{"compound": "clean TiN(100) surface", "system": "one impact of a neutral 25 eV Xe atom, incident along the normal, aimed at a point 0.1 Å from the highest Ti atom, on a line that passes 0.10 Å from Ti 0.2 Å below the top and 0.10 Å from N 2.2 Å below the top, slab at 0 K", "method": "r²SCAN molecular dynamics", "remark": "not checked against measurements; one trajectory, not a mean", "KE of reflected Xe [eV]": 7.29, "ratio of outgoing to incoming kinetic energy for scattered xenon [%]": 29.2, "θ_out of reflected Xe w.r.t. the surface normal [deg]": 8, "angle between the incoming and outgoing velocity vectors of the reflected xenon [deg]": 172}